Calculated properties

compound, space group, case, measured, theory, result
CaI2, Pnnm, -, CaI2 (P-3m1): refractive index 1.8 (at 410 nm), DFT-PBEsol, lowest ω_opt(Γ) (< 0 if imaginary) 33.42 cm-1; average electronic part of the relative permittivity 3.990; orientationally averaged refractive index in the long-wavelength limit 1.998
In2PAs, P3m1, +1% biaxial strain in the (0001) plane, -, DFT-PBEsol, lowest ω_opt(Γ) (< 0 if imaginary) 29.25 cm-1
NaLiSiH6, F-43m, +0.5% uniaxial strain along [111], -, PET-OMAD-S (machine-learned potential), lowest ω_opt(Γ) (< 0 if imaginary) -158.2 cm-1
beta′-AgMg, -, +3% uniaxial strain along [110], -, EAM (force field), lowest ω_opt(Γ) (< 0 if imaginary) 216.0 cm-1
FeCd2AgO4, P2/m, -, -, MACE-MPA-0 (machine-learned potential), lowest ω_opt(Γ) (< 0 if imaginary) 25.23 cm-1
HfSiO4, P-421m, on the lattice of HfTiO4, unstrained HfSiO4 (phase not stated): electronic permittivity 3.8, DFT-PBE, lowest ω_opt(Γ) (< 0 if imaginary) -285.6 cm-1; average electronic part of the relative permittivity 4.431; orientationally averaged refractive index in the long-wavelength limit 2.105; double refraction (n_e − n_o) 0.124
LuAlLa2O6, P3m1, -, -, SevenNet-0 (machine-learned potential), lowest ω_opt(Γ) (< 0 if imaginary) -137.4 cm-1
anhydrite II (CaSO4), -, +0.5% biaxial strain in the (100) plane, "unstrained CaSO4 (anhydrite, Cmcm): electronic permittivity 2.5 (polycrystal, optical frequencies), refractive index 1.575 (at 589 nm, single value)", DFT-PBEsol, lowest ω_opt(Γ) (< 0 if imaginary) 60.65 cm-1; average electronic part of the relative permittivity 2.734; orientationally averaged refractive index in the long-wavelength limit 1.653
Cd2HgSTe2, P3m1, -, -, Stillinger-Weber (force field), lowest ω_opt(Γ) (< 0 if imaginary) 39.65 cm-1
ordered Si0.5Ge0.5, P3m1, -1% uniaxial strain along [0001], -, GFN1-xTB (tight binding), lowest ω_opt(Γ) (< 0 if imaginary) 54.39 cm-1
ordered Sn0.5Si0.5O2, Cmmm, -, -, DFT-PBE, lowest ω_opt(Γ) (< 0 if imaginary) 142.6 cm-1
WC-type WN, -, -, -, PET-MAD-S 1.6 (machine-learned potential), lowest ω_opt(Γ) (< 0 if imaginary) 399.8 cm-1
Sc3BSn, Pm-3m, +2% uniaxial strain along [111], -, DFT (r2SCAN), lowest ω_opt(Γ) (< 0 if imaginary) 114.0 cm-1
ordered In0.5Sc0.5N, P3m1, -1% uniaxial strain along [1-100], -, DFT-PBEsol, lowest ω_opt(Γ) (< 0 if imaginary) 119.1 cm-1; average electronic part of the relative permittivity 6.921
Li6O2ClBr, P4/mmm, -, -, DFT (LDA), lowest ω_opt(Γ) (< 0 if imaginary) 114.7 cm-1
2H-Ge, -, -1.5% uniaxial strain along [11-20], -, Tersoff (force field), lowest ω_opt(Γ) (< 0 if imaginary) 111.5 cm-1